First-principles data

PBEsol predicts that Ge₂O₆Sn in Ima2 (keeping the SnSi₂O₆ lattice) has a softest optical mode frequency at q = 0 (negative if unstable) of -109.9 1/cm.
r2SCAN gives FeO₇P₂Zn in P1 a softest optical mode frequency at q = 0 (negative if unstable) of 67.59 1/cm.
r2SCAN gives ordered SnS₀.₂Se₀.₂Te₀.₆ in Cm (keeping the Ge₅SSeTe₃ lattice) a softest optical mode frequency at q = 0 (negative if unstable) of 35.04 1/cm.
r2SCAN predicts that As₅In₆N in P31m (ε_biax = -1% in the (10-10) plane) has a softest optical mode frequency at q = 0 (negative if unstable) of 44.56 1/cm.
r2SCAN gives ordered Sn₀.₈₇₅Si₀.₁₂₅ in R3m (ε_biax = -0.75% in the (11-20) plane) a softest optical mode frequency at q = 0 (negative if unstable) of 30.95 1/cm.
PET-OMAD-S (machine-learned potential) predicts that CdLa₂Y in P4/mmm has a softest optical mode frequency at q = 0 (negative if unstable) of -58.74 1/cm.
HSE06 gives Pb4CGe3 in P-4m2 (+3% biaxial strain in the (001) plane, other dimensions held) a softest optical mode frequency at q = 0 (negative if unstable) of 32.67 1/cm.
PET-OMAD-S+D3(BJ) (machine-learned potential) predicts that HgCd3STe3 in R3m has a softest optical mode frequency at q = 0 (negative if unstable) of 15.82 1/cm.